Calculated properties

Compound  Space group  lab value  Functional  Result
rutile TiO2  P42/mnm  refractive index 2.9 (rutile, larger of the two principal indices), electronic permittivity 7.37 (rutile, weighted mean over directions), size of the birefringence 0.287 (rutile, visible)  r2SCAN shifted to the HSE06 gap  long-wavelength refractive index 2.45; clamped-ion dielectric permittivity ε(∞) 5.99; refractive index at 589 nm 2.57; static electronic birefringence 0.185; birefringence at 589 nm 0.202; reciprocal dispersive power 16
NpBaLiF8  I-4  -  r2SCAN shifted to the HSE06 gap  long-wavelength refractive index 1.56; clamped-ion dielectric permittivity ε(∞) 2.42; refractive index at 589 nm 1.58; static electronic birefringence 0.052; birefringence at 589 nm 0.058; reciprocal dispersive power 38
Pu3Ba4NaO12  C2/m  -  r2SCAN shifted to the HSE06 gap  long-wavelength refractive index 2.03; clamped-ion dielectric permittivity ε(∞) 4.14; refractive index at 589 nm 2.10; static electronic birefringence 0.052; birefringence at 589 nm 0.082; energy at which direct absorption first reaches 1 per micrometre 3.02 eV
BiCsP2S6  P21  -  r2SCAN shifted to the HSE06 gap + spin-orbit coupling  long-wavelength refractive index 2.49; clamped-ion dielectric permittivity ε(∞) 6.19; refractive index at 589 nm 2.74; static electronic birefringence 0.066; birefringence at 589 nm 0.068; energy at which direct absorption first reaches 1 per micrometre 2.55 eV